DFT results

According to LDA, Re4S2Se5Te in P3m1 has a DOS within ~0.4 eV of EF of 0.667 states/eV per atom.
According to LDA, monoclinic Fe2 P1 S1 Sb2 in Pm, no. 6 has a DOS within ~0.4 eV of EF of 0.437 states/eV per atom, a degree of spin polarisation around EF of -12.66 % and a maximum spin magnetic moment on a single atom of 0.688 μ_B.
According to PBE, orthorhombic Al1 Ti1 W4 in Cmmm, no. 65 ((1,1) superlattice) has a DOS within ~0.4 eV of EF of 0.673 states/eV per atom.
At the r2SCAN+rVV10 level, PdRuNi2Ge2Si2 in Pm (2 + 2 superlattice) shows a DOS within ~0.4 eV of EF of 0.248 states/eV per atom.
At the r²SCAN level, tetragonal Al4 Mn1 Ni3 in P4/mmm, no. 123 shows a DOS within ~0.4 eV of EF of 0.441 states/eV per atom, a degree of spin polarisation around EF of -0.76 % and a maximum spin magnetic moment on a single atom of 2.710 μ_B.
According to PBEsol, CoPtNi2 in P2/m has a DOS within ~0.4 eV of EF of 1.339 states/eV per atom, a degree of spin polarisation around EF of -60.72 % and a maximum spin magnetic moment on a single atom of 1.713 μ_B.
According to LDA, orthorhombic Al4 Cu1 Ni1 Rh1 Ru1 in Pmm2, no. 25 ((1,1) superlattice) has a DOS within ~0.4 eV of EF of 0.429 states/eV per atom.
According to PBE, tetragonal Li2 Na1 Si1 in I4/mmm, no. 139 has a DOS within ~0.4 eV of EF of 0.454 states/eV per atom.